Simulation summary

Within RPBE on rescaled PBEsol geometries, atomic sulfur adsorbed on the (111) surface of copper (Fm-3m) (S in a mid-terrace hcp site on unreconstructed vicinal (332), coordinated to 3 terrace Cu, close-packed B-type steps (triangular microfacet), terrace width 11.7 Å, one S per 7.6 Å of step) (remark: not checked against measurements) is found to have an energy relative to the most stable terrace site of 0.03 eV. Atomic hydrogen adsorbed on the (110) surface of molybdenum (Im-3m) (unreconstructed vicinal (5 4 -1) surface, steps along [1-11], terrace width 11.5 Å, one H per 8.1 Å of step length, H at a step site, bound to 2 step-edge Mo) was studied in DFT (PBEsol) (remark: not checked against measurements), where its energy relative to the most stable terrace site equals -0.03 eV. Within RPBE on rescaled PBEsol geometries, atomic nitrogen adsorbed on the (0001) surface of ruthenium (P63/mmc) (non-reconstructed (01-19) vicinal with terraces of mean width 10.5 Å bounded alternately by A and B steps, N decorating the close-packed A step (square-faceted riser) at a line density of 1 per 8.1 Å, hcp hollow site with 2 step-edge and 1 terrace Ru neighbors) (remark: not checked against measurements) is found to have an energy relative to the most stable terrace site of -0.05 eV. Adsorbed atomic H on the (111) surface of Pt (Fm-3m) (unreconstructed, with the A step (close-packed, with a square microfacet), on the vicinal (557) surface with terraces 13.6 Å wide, one H per 8.3 Å of step, with H in the terrace's middle, bonded to 1 Pt of the terrace) was studied in r2SCAN+rVV10 on rescaled PBEsol geometries (remark: not checked against measurements; a single point with large forces left, so relaxing it would change the energy), where its energy relative to the most stable terrace site equals 0.00 eV.